ScAuSn [Pnma]
functional: DFT-PBEsol
B0: 97 GPa

La4Tl2O [I4/mmm]
functional: DFT-HSE06
B0: 59 GPa

Hf2IrGe2 [P4/mbm]
functional: MACE-MPA-0 (machine-learned potential)
B0: 168 GPa

Ni4AuSn [C2/m]
functional: SevenNet-0 (machine-learned potential)
B0: 156 GPa

Nd2InNO3 [I4mm]
functional: MACE-MPA-0 (machine-learned potential)
B0: 107 GPa

TiMo6 [Fmmm]
functional: PET-OMAD-S (machine-learned potential)
B0: 229 GPa

Sc4RuNi2Zn [R-3m]
functional: SevenNet-0 (machine-learned potential)
B0: 87 GPa

MgLuAg2 [P4/mmm]
functional: PET-OMat-S (machine-learned potential)
B0: 60 GPa

Zr2PtS2Se4 [P3m1]
functional: rVV10
B0: 39 GPa

Lu4Sc2CoO12 [P1]
functional: MACE-MPA-0 (machine-learned potential)
B0: 148 GPa

Ta2CrOs [P4/mmm]
functional: DFT-PBEsol
B0: 277 GPa

C6N4 [P21/c]
functional: HSE06+D3(BJ)
B0: 8 GPa

Mg4SSe2Te [I-42m]
functional: DFT-r2SCAN
B0: 49 GPa

PtSi (platinum silicide) [C2/m]
functional: DFT-PBEsol
B0: 180 GPa

TiVO4 [C2/m]
functional: CHGNet 0.3.0 (machine-learned potential)
B0: 135 GPa

Sc6AsP4Bi [C2/m]
functional: MACE-MPA-0 (machine-learned potential)
B0: 87 GPa

Bi2CF2 [P-3m1], same cell size and shape as Y2CF2
functional: DFT-PBEsol
B0: 183 GPa

BaPtBiO6 [P-31c]
functional: SevenNet-l3i5 (machine-learned potential)
B0: 74 GPa

Zr2GeC MAX phase
functional: PET-OMat-S (machine-learned potential)
B0: 136 GPa

NbGeSi2O8 [Pm]
functional: MACE-MPA-0 (machine-learned potential)
B0: 231 GPa

CsLi3Ta4O12 [Im-3]
functional: SevenNet-l3i5 (machine-learned potential)
B0: 114 GPa

RbAg2AuS2 [C2/c]
functional: MACE-MPA-0 (machine-learned potential)
B0: 11 GPa

CoCu3 [Pm-3m]
functional: DFT-HSE06
B0: 128 GPa

MgSn2As2 [R-3m]
functional: PET-MAD-S 1.6 (machine-learned potential)
B0: 44 GPa